Computed values

formula; symmetry; method; cell volume per atom [Å^3/atom]
ordered BeTe₀.₆Se₀.₄; I-4m2; r2SCAN; 20
MgCoSe₃; C2/m; r²SCAN+rVV10; 19
Rb₃TaS₆; P2₁; rev-vdW-DF2; 28
PtIn₂GeS₅; P3₂; r²SCAN+rVV10; 21
PrZrCl₇; P-1; r²SCAN+rVV10; 29
Nb₂Cr₄C₃; P4/nmm; r2SCAN; 12
CoAlO₃; R-3; r2SCAN; 9
InNb₃O₆; Pnma; r2SCAN; 12
Ge₂O; Immm; r²SCAN+U; 21
AgSb₃Te₂; P-3m1; r²SCAN+rVV10; 28
NbIn₅Al; Pm; r2SCAN; 24
TaVGe₂; P2₁/m; r2SCAN; 17